DFT results

With harmonic transition-state theory on rev-vdW-DF2, we obtain for CH3I* → CH3* + I* on Mo(321) (remark: this method missed its lab check on barriers) a log10(kf/s⁻¹) at 200 °C of 11.8, a log10(kf/s⁻¹) at 300 °C of 11.9, a log10(kf/s⁻¹) at 400 °C of 12.0, a log10 of the reverse rate constant in s⁻¹ at 300 °C, per site at unit coverages of -8.8 and a log10 of the probability of reaction per surface impingement from the gas at 300 °C of 0.0.
Calculations on CH2C(O)CHCO* → CHC(O)CHCO* + H* on Ru(10-11) with harmonic transition-state theory on rev-vdW-DF2 (remark: this method missed its lab check on barriers) yield a log10(kf/s⁻¹) at 200 °C of 5.7, a log10(kf/s⁻¹) at 300 °C of 7.0, a log10(kf/s⁻¹) at 400 °C of 8.0 and a log10 of the reverse rate constant in s⁻¹ at 300 °C, per site at unit coverages of 6.7.
Calculations on isomerization of the cyclic adsorbate cyclo[C(CH3)(O)CHCHCHCH]* to ring-opened CH3C(O)CHCHCHCH* on Rh(111) with harmonic transition-state theory on r²SCAN+rVV10//rev-vdW-DF2 (remark: the same calculation in rev-vdW-DF2 missed its lab check on barriers; the slab's lower magnetic state isn't used) yield a log10(kf/s⁻¹) at 200 °C of 6.4, a log10(kf/s⁻¹) at 300 °C of 7.7, a log10(kf/s⁻¹) at 400 °C of 8.5 and a decadic logarithm of the backward rate coefficient in s⁻¹ at 300 °C of 2.1.
Calculations on OH* dissociation to H* and O* on the Ir(211) surface with harmonic transition-state theory on RPBE//rev-vdW-DF2 yield a log10(kf/s⁻¹) at 200 °C of 3.2, a log10(kf/s⁻¹) at 300 °C of 4.9, a log10(kf/s⁻¹) at 400 °C of 6.1 and a log10 of the reverse rate constant in s⁻¹ at 300 °C, per site at unit coverages of 1.7.